Calculated properties

When NbRuCa<sub>2</sub>O<sub>6</sub> (P2<sub>1</sub>/c) is calculated with r²SCAN, the shear modulus is 84 GPa and the Young's modulus is 219 GPa. When Li2VF6 (C2/m) is calculated with r²SCAN, the shear modulus is 20 GPa and the Young's modulus is 51 GPa. We ran r²SCAN on ZnBiCl<sub>4</sub> (P4/nnc) and found that its shear modulus is 6 GPa and its Young's modulus is 15 GPa. We ran r²SCAN on Ti4SiC3 (P63/mmc) and found that its shear modulus is 161 GPa and its Young's modulus is 384 GPa.